Computed values

Compound, Space group, Method, Result
tetragonal KNi2Ge2, "I4/mmm, No. 139", r²SCAN, net moment 0.00 μB/atom
orthorhombic Ni2Bi6I3, "Imm2, No. 44", r2SCAN+rVV10, highest plasma frequency of any direction 2.99 eV; difference between the highest and the lowest plasma frequency 1.30 eV
CuBeP, P63mc, HSE, energy of formation -0.21 eV/atom
monoclinic Pb5SiO4(PO4)2, "P21/m, No. 11", HSE, calculated least direct gap 4.38 eV